Computed values

Crystal & Case & Functional & Remark & Result \\
\hline
NH3* → NH2* + H* on Mo(110) precovered with 1.7 (CH3)3CN/nm² & slab cell with a surface area of 1.75 nm² & optB88-vdW//rev-vdW-DF2 & the same calculation in rev-vdW-DF2 missed its lab check on clean surfaces' barriers & activation barrier from the adsorbed reactant 0.73 eV; reverse activation barrier from the separately adsorbed products 1.71 eV \\
CHNH2(a) → NH2(a) + CH(a) on the ruthenium (0001) surface & - & RPBE//rev-vdW-DF2 & - & activation barrier from the adsorbed reactant 0.88 eV \\